Calculated properties

Task: estimate the r2SCAN result for CuAgIrY3Mg3 (P3, No. 143).
Answer: lattice constant a 7.575 Å and lattice constant c 3.960 Å

Q: What does r2SCAN give for silicon-site phosphorus (site 4 of 5) in Mo3Si5C8 (R3m, No. 160) (with 20% phosphorus)?
A: The lattice constant a is 3.064 Å, the lattice constant c is 65.84 Å, the mean distance from the doped site to its 4 nearest neighbours is 1.857 Å and the change in volume per atom is -1.258 %.